| Formula | Space group | Case | Functional | Remark | Result |
|---|---|---|---|---|---|
| NdIrSi3 | I4mm | on the lattice of NdCoSi3 | PBEsol+U | - | magnetic moment per atom 0.61 Bohr magnetons per atom |
| ScAgSSe | R3m | - | GAM | - | ΔEf -0.89 eV/atom |
| Zn2InHgAl2 | P4mm | - | HSEsol+SOC | - | calculated band-gap energy 0.00 eV |
| tetragonal ZnAu₄Ge₂ | #123 | in the Rh₄ZnGe₂ lattice | DFT-HSE06 | - | electronic DOS in a window of about ±0.2 eV centered on the Fermi energy 0.216 states/eV per atom |
| tetragonal CuRbCs₄O₂S | #123 | - | DD-r2SCANH+SOC | - | calculated minimum direct band gap 3.462 eV |
| tetragonal Ag₂CuCoSr₄N₂ | #139 | - | HISS | - | volume per atom 22.0 Å³/atom |
| tetragonal GaCd₂CuO₄ | #121 | - | r2SCAN+rVV10 | - | magnetic moment per atom 0.02 Bohr magnetons per atom |
| orthorhombic lutetium monosilicide (LuSi) | #63 | in the HfSi lattice | optB88-vdW | - | electronic DOS in a window of about ±0.2 eV centered on the Fermi energy 0.568 states/eV per atom |
| rhombohedral AlInO₃ | #160 | biaxially strained by -2.4% in the (11-20) plane | DFT-r2SCAN | - | strain energy per atom 13.24 meV/atom; mean in-plane normal stress in the tension-positive convention -7.746 GPa |
| cubic SnSrBa | #216 | - | MS-PBEl | - | volume per atom 47.4 Å³/atom |
| rhombohedral ordered In₀.₂₅Al₀.₇₅As₀.₅Sb₀.₅ | #160 | biaxially strained by +1.5% in the (0001) plane | DFT-r2SCAN | - | lowest optical-branch frequency at the BZ center (negative for an imaginary mode) 42.78 cm^-1 |
| monoclinic SnGe₆S₃Te₄ | #8 | - | DFT-PBEsol | - | cell length a 7.188 Å; cell length b 27.22 Å; lattice parameter c 4.215 Å; density ρ 5.706 g/cm³; mean nearest-neighbour distance 2.579 Å; conventional unit-cell parameter β 125.0 degrees |
| RbIF2 | C2/m | - | PBEsol+D3(BJ) | - | calculated band-gap energy 1.99 eV |
| Hf2Ti4CN3 | C2 | - | DFT-PBEsol | - | volume per atom 12.3 Å³/atom |
| rhombohedral ordered Cd₀.₆Zn₀.₄S | #160 | - | SCAN | - | volume per atom 22.8 Å³/atom |
| monoclinic Al₄Ga₂N₃As₃ | #8 | uniaxially strained by -0.8% along [100] | PET-MAD-S 1.6 (machine-learned potential) | without LO-TO splitting | highest Γ-point phonon frequency 703 cm^-1 |
| orthorhombic MoHfGe | #62 | uniaxial strain ∥ [010]: +1.5%, transverse dimensions constant | HISS | - | electronic DOS in a window of about ±0.4 eV centered on the Fermi energy 0.286 states/eV per atom; strain energy per atom 2.879 meV/atom; σ (uniaxial, tension positive) 3.714 GPa |
| Zr2VW | R-3m | - | HISS | - | calculated band-gap energy 0.00 eV |
| trigonal BiTlMgCl₆ | #149 | biaxially strained by +2.4% in the (11-20) plane | DFT-r2SCAN | - | lowest optical-branch frequency at the BZ center (negative for an imaginary mode) 31.46 cm^-1; direction-averaged optical dielectric constant 3.208; long-wavelength refractive index n∞ averaged over polarisation directions 1.791 |
| triclinic InAgCl₃Br | #1 | - | DFT-r2SCAN | - | lowest optical-branch frequency at the BZ center (negative for an imaginary mode) 26.00 cm^-1; direction-averaged optical dielectric constant 2.989; long-wavelength refractive index n∞ averaged over polarisation directions 1.729 |
| orthorhombic ZnCu₂Sc₂ | #71 | - | HISS | - | electronic DOS in a window of about ±0.2 eV centered on the Fermi energy 0.491 states/eV per atom |
| VCr2 | I4/mmm | - | SCAN+rVV10 | - | electronic DOS in a window of about ±0.2 eV centered on the Fermi energy 0.466 states/eV per atom; average Fermi velocity 5.620 10⁵ m/s |
| cubic ZnPdLaCa | #216 | in the CaLaPdAu lattice | DFT-r2SCAN | - | mean nearest-neighbour distance 3.158 Å; average Zn-site bond length (8 nearest neighbors) 3.158 Å |
| trigonal Hf₂ZrSSe₅ | #156 | at a pressure of 1 GPa | r2SCAN+rVV10 | - | volume change -2.930 % |